DFT results

compound; symmetry; case; method; remark; result
clean (2 × 1) Si(001) surface; -; band of the Sn-H stretch of SnH bonded to three Si (one mode per cell) at the reacting site after the step GeH4(g) → GeH3* + H* (at the two atoms of one dimer (bare Si and bare Sn)), lateral cell size 2.4 nm²; r2SCAN+rVV10; the product may have lower forms; "harmonic vibrational frequency 1869 1/cm; Morse-corrected vibrational frequency 1802 1/cm; harmonic vibrational frequency upon H-to-D isotopic substitution 1327 1/cm"
amorphous InGaZnO4 with 6.9 OH per nm²; -; "band of the rock of CH3 bonded to Si (the highest in wavenumber of 3 such; 3 modes per cell) at the reacting site after the step O-H* + SiMe3(NMe2) → O-SiMe3* + HNMe2, 1.2 nm² cell"; r2SCAN+rVV10; "such values missed their lab check in r2SCAN+rVV10; one small patch, and a learned potential made the glass; the product may have lower forms"; "intensity-weighted average harmonic wavenumber 848 1/cm; harmonic vibrational frequency upon H-to-D isotopic substitution 729 1/cm"
rhombohedral lanthanum aluminate; R-3c, no. 167; Hf_Al–N_O, charge +2, C1 symmetry, further mode above the host's phonon bands: the highest of 3, largest on an O with 1 Al, 1 Hf and 2 La as neighbours; r²SCAN; -; harmonic frequency 850 1/cm
α-cristobalite SiO2(101) with 4.9 single silanols per nm²; -; "band of the torsion of OH bonded to Hf (mixed with the antisymmetric Zr-Cl stretch of Cl bonded to Zr; one mode per cell) at the reacting site after the step Hf-O-H* + ZrCl4 → Hf-O-ZrCl3* + HCl (earlier: HfCl4 binds at O-H and loses Cl as HCl, then H2O replaces the grafted group's Cl with OH, releasing HCl (three times)), 1.6 nm² cell"; PBEsol; "such values missed their lab check in r2SCAN+rVV10; the product may have lower forms; less sure, as it couples to atoms that were held"; harmonic vibrational frequency 337 1/cm
α-Al2O3; R-3c; Mg on Al's site next to N on O's site, charge +3, C1 symmetry, local vibrational mode: the highest of 2; PBEsol at r2SCAN's lattice; its lab check passed, but had no case like this; harmonic frequency 1104 1/cm
β-Si3N4(0001) (NH2: 6.0 nm⁻², NH: 6.0 nm⁻²); -; gain peak (mostly the symmetric C-H stretch of CH3 bonded to O) in the infrared difference spectrum (after less before, reacting groups only, field normal to the surface, 20 cm-1 line width) of the step N-H* + Si(nPr)(OMe)3 → N-Si(nPr)(OMe)2* + MeOH, lateral cell size 1.5 nm²; r2SCAN+rVV10; "such values missed their lab check in r2SCAN+rVV10; the product may have lower forms"; harmonic vibrational frequency 2980 1/cm
adsorbate-free Ru(0001); -; "gain peak (mostly the antisymmetric C-H stretch of CH3 bonded to C; the higher in wavenumber of 2 such) in the infrared difference spectrum (after less before, reacting groups only, field normal to the surface, 20 cm-1 line width) of the step SiH3(NiPr2) → SiH3* + NiPr2*, lateral cell size 1.0 nm²"; r2SCAN+rVV10; "such values missed their lab check in r2SCAN+rVV10; the product may have lower forms"; harmonic vibrational frequency 3128 1/cm
aluminum arsenide; -; Be_Al–H_i, charge 0, C3v symmetry, local vibrational mode: the highest of 5, mainly a stretch of As-H; HSE06 at r2SCAN's lattice; -; harmonic mode frequency ω (64-site supercell, Brillouin zone sampled at one point) 2136 1/cm
aluminum nitride; -; Si_Al–Ti_Al, charge -1, C1 symmetry, local vibrational mode: the only one, mainly a stretch of N-Si; RPBE at r2SCAN's lattice; -; harmonic frequency 949 1/cm
gallium nitride; -; Li_i, charge +1, C3v symmetry, local vibrational mode: the 2nd highest of 2, in a phonon gap; r²SCAN; its lab check passed, but had no case like this; "harmonic frequency 490 1/cm; harmonic frequency with ⁶Li replacing ⁷Li at the defect's Li site 520 1/cm"
alpha-quartz GeO2; P3121; F on O's site next to Si on Ge's site, charge +1, C1 symmetry, local vibrational mode: the highest of 9; HSE06 at r2SCAN's lattice; "its lab check passed, but had no case like this; may lie within the host's longitudinal optical band"; harmonic frequency 1063 1/cm
monoclinic hafnium oxide; -; Si_Hf–Cu_i, charge 0, C1 symmetry, local vibrational mode: the highest of 2; r²SCAN; its lab check passed, but had no case like this; "harmonic frequency 943 1/cm; harmonic LVM frequency ω with ³⁰Si instead of ²⁸Si as the defect Si atom 934 1/cm"
adsorbate-free Ir(111); -; "band of the bend of CH bonded to two C, Ir and Pt (mixed with the bend of CH bonded to two C and Pt; twist of CH2 bonded to C and Ir; the 2nd highest in wavenumber of 5 such; one mode per cell) at the reacting site after the step Pt(MeCp)Me3 → C9H15Pt* + H* (Pt(MeCp)Me3 dissociates at a C-H bond of the ring's methyl), lateral cell size 1.0 nm²"; PBEsol; "such values missed their lab check in r2SCAN+rVV10; the product may have lower forms"; harmonic vibrational frequency 1178 1/cm
indium phosphide; -; Be_In–V_P, charge 0, Cs symmetry, local vibrational mode: the 2nd highest of 9; r²SCAN; -; "harmonic frequency 556 1/cm; harmonic mode frequency ω (64-site supercell, Brillouin zone sampled at one point) 549 1/cm"
zinc-blende ZnS(110) with 1 ML of H2S (one per surface Zn), one-third dissociated into SH and H; -; "band of the wag of SH2 bonded to Zn (mixed with the rock of SH2 bonded to Zn; the lower in wavenumber of 2 such; one mode per cell) at the reacting site after the step S-H* + HfCl4 → S-HfCl3* + HCl, lateral cell size 1.2 nm²"; r2SCAN+rVV10; the product may have lower forms; "harmonic vibrational frequency 454 1/cm; harmonic vibrational frequency upon H-to-D isotopic substitution 334 1/cm"
4H-silicon carbide; P63mc, no. 186; B_Si–B_Si, 4H polytype, charge 0, C1 symmetry, local vibrational mode: the 2nd highest of 4, mostly of atoms other than the defect's B and B, in a phonon gap; HSE06 at r2SCAN's lattice; its lab check passed, but had no case like this; harmonic frequency 722 1/cm
gallium arsenide; -; O_As–O_As, charge +2, C2v symmetry, local vibrational mode: the 5th highest of 6, shared by the defect's O and O; r²SCAN; -; "harmonic frequency 304 1/cm; harmonic wavenumber ν̃ of the doubly ¹⁸O-labelled defect (both ¹⁶O replaced) 292 1/cm"
Ge(100)-p(2×2) (clean, buckled dimers); -; gain peak (mostly the umbrella of CH3 bonded to N) in the infrared difference spectrum (after less before, reacting groups only, field normal to the surface, 20 cm-1 line width) of the step Hf(NMe2)4 → Hf(NMe2)3* + NMe2*, lateral cell size 1.3 nm²; r2SCAN+rVV10; the product may have lower forms; harmonic vibrational frequency 1413 1/cm
magnesium oxide; -; B_Mg–B_Mg, charge +2, Ci symmetry, local vibrational mode: the 3rd highest of 8, shared by the defect's B and B; r²SCAN; its lab check passed, but had no case like this; "harmonic frequency 1117 1/cm; harmonic frequency with both ¹¹B atoms of the defect replaced by ¹⁰B 1157 1/cm"
uncovered TiN(100); -; "band of the Mo-Cl stretch of Cl bonded to Mo and Ti (mixed with the motion of the slab's own bonds; 2 modes per cell) at the reacting site after the step MoO2Cl2 → MoO2Cl* + Cl*, lateral cell size 1.2 nm²"; r2SCAN+rVV10; "such values missed their lab check in r2SCAN+rVV10; the product may have lower forms; less sure, as it couples to atoms that were held"; intensity-weighted average harmonic wavenumber 350 1/cm
adsorbate-free Mo(110); -; "band of the antisymmetric stretch of H bonded to Mo and Si (mixed with the symmetric stretch of H bonded to Mo and Si; 2 modes per cell) at the reacting site before the step Cl* + SiH3* → SiH3Cl (earlier: SiH3Cl dissociates at its bond to Cl), lateral cell size 1.1 nm²"; rev-vdW-DF2; such values missed their lab check in r2SCAN+rVV10; intensity-weighted average harmonic wavenumber 1040 1/cm